Simulation summary

Within an optimally tuned hybrid (PBE-based), CuZn₂GaTe₄ [I4̄2m] is found to have a tuned fraction of short-range exact exchange of 29.9 % and a Wannier function spread (tuning orbital) of 7.00 Å².